DFT results

We ran LDA on ordered Sn0.1Si0.4Ge0.5 (No. 44) (remark: doubtful: the gap is so narrow that the bands may be inverted) and found that its hole mass (harmonic mean over directions) is 0.157 m_e.

We ran AK13 on CsMgTlF4 (I4mm) and found that its hole mass (harmonic mean over directions) is 1.522 m_e.

We ran vdW-DF2 on MgCd2SeSTe (No. 8) (remark: doubtful) and found that its hole mass (harmonic mean over directions) is 0.249 m_e.

We ran PBEsol on Al6PAs3Sb2 (No. 115) and found that its hole mass (harmonic mean over directions) is 0.229 m_e, its shear modulus (Hill average) is 35.94 GPa, its Young's modulus (Hill average) is 91.45 GPa, its elastic constant C11 is 122.6 GPa and its elastic constant C12 is 28.32 GPa.

We ran PBEsol on Zn6SeTe5 (No. 25) and found that its hole mass (harmonic mean over directions) is 0.198 m_e, its shear modulus (Hill average) is 24.77 GPa, its Young's modulus (Hill average) is 64.17 GPa, its Poisson's ratio (Hill average) is 0.295 and its longitudinal speed of sound in a polycrystal is 3.867 km/s.

When GaSnIO6 (No. 149) is calculated with r2SCAN+rVV10, the hole mass (harmonic mean over directions) is 0.514 m_e.

When RbKPdH2 (No. 107) is calculated with MGGAC, the hole mass (harmonic mean over directions) is 1.294 m_e.

When TaPtGa (No. 216) is calculated with PBEsol (remark: doubtful), the hole mass (harmonic mean over directions) is 0.251 m_e.